Simulation summary

a fit to the RPA's screening (on r2SCAN's bands) run on Tl2Hg3S4 (space group C2/c, #15) finished: inverse screening length = 1.23 Å⁻¹
r2SCAN run on Li2Pd (space group P-3m1, #164) finished: net magnetization = 0.00 μB per atom